DFT results

potassium tetraperoxoniobate (space group I-42m, No. 121) | r²SCAN | volume: 15.0 Å³ per atom